Ca4S3 (#166) | PET-OMat-S (machine-learned potential) | elastic stiffness coefficient c44: 24.99 GPa | νH: 0.226 | longitudinal sound speed in the polycrystalline material: 5.794 km/s | transverse sound velocity vt of the polycrystalline aggregate: 3.447 km/s | elastic Debye temperature θD: 382.3 K
Cu2Ni3Sn2 (#8) | r²SCAN | shortest bond length from Ni to its first coordination sphere: 2.402 Å | first-shell Ni bond distance (max.): 2.637 Å
GaSe2 (P1), +1.6% uniaxial strain along [100] | M08-HX | calculated Eg (direct): 4.082 eV
LaN2 (Fm-3m) | r²SCAN | D(E) averaged from about 0.2 eV below to about 0.2 eV above EF: 1.393 states/eV per atom | mean Fermi velocity ⟨vF⟩: 3.020 10⁵ m/s
Mg4TiSnO8 (P-1), -1% biaxial strain in the (001) plane | r²SCAN | a-axis lattice constant: 5.638 Å | unit-cell parameter b: 5.944 Å | c-axis lattice parameter: 6.037 Å | crystallographic density Dx: 3.887 g/cm³ | average distance from each atom to its closest neighbor: 1.948 Å | shortest bond length from O to its first coordination sphere: 1.936 Å
C8H6N2O2Se4 (#2) | r²SCAN+D4 | directional harmonic mean hole mass ⟨1/mh*⟩⁻¹: 0.524 m_e
C7H8Te (#4) | rVV10 | directional harmonic mean hole mass ⟨1/mh*⟩⁻¹: 2.179 m_e
CuNiO2 (#47) | optPBE-vdW | calculated band gap: 0.00 eV; vs measured: CuNiO2 (phase not stated): band gap 2.4 eV (sol-gel film, grain size 115 nm)
WMoS3Te, atomically thin sheet | r²SCAN | a-axis lattice constant: 3.270 Å | unit-cell parameter b: 5.639 Å | average distance from each atom to its closest neighbor: 2.456 Å | z_max − z_min of the atomic positions: 3.489 Å | shortest bond length from S to its first coordination sphere: 2.395 Å | first-shell S bond distance (max.): 2.429 Å
carbon disulfide (CS2) (#136), pressure: 4 GPa | LDA | elastic stiffness coefficient c11: 32.82 GPa | elastic stiffness coefficient c12: 35.87 GPa | elastic stiffness coefficient c13: 25.10 GPa | elastic stiffness coefficient c33: 45.99 GPa | elastic stiffness coefficient c44: 11.40 GPa
ZrFe5B2 (#71) | PBEsol | D(E) averaged from about 0.2 eV below to about 0.2 eV above EF: 0.677 states/eV per atom | DOS spin polarization near EF: -25.61 % | highest spin magnetic moment among all atomic sites: 1.854 Bohr magnetons
Cr6InP (#200) | HSE06 (remark: without LO-TO splitting) | highest phonon wavenumber at q = 0 (without LO–TO splitting): 366 cm^-1